Task: estimate the HSE06 result for InCuSiS$_{4}$ [I$\bar{4}$].
Answer: calculated E$_{g}$^dir 2.928 eV and harmonic mean of the directional hole effective masses 0.900 m_0